First-principles data

When Zn4InGaO7 [P63/mmc] is calculated with MACE-MPA-0+D3(BJ) (machine-learned potential), the incompressibility is 144 GPa.